Simulation summary

Compound  Space group  System  Functional  Remark  Computed width of the largest electronic gap close to EF [eV]  Computed electronic gap between occupied and empty levels [eV]  Total spin moment per cell [Bohr magnetons]  max. atomic spin moment ms [Bohr magnetons]
Na4CoO4  P-1  neutral O vacancy (site 3 of 4), 36-atom cell  DD-r2SCANH  not the ground state  1.807  0.000  18  3.285